{"compound": "(111) surface of aluminum, initially bare, with 7.3 fluorine atoms added per square nanometer", "system": "recoil ejection of AlF from the surface, whole AlF group kicked along the outward surface normal, 3 Al–F bonds to the surface, group's Al atom 1.58 Å below the topmost atom, 0.83 nm² cell, 0 K", "method": "r2SCAN molecular dynamics", "remark": "not checked against measurements", "estimated final outward KE of escaped AlF following a recoil of 9.413 eV [eV]": 0.48, "estimated final outward KE of escaped AlF following a recoil of 9.872 eV [eV]": 1.48}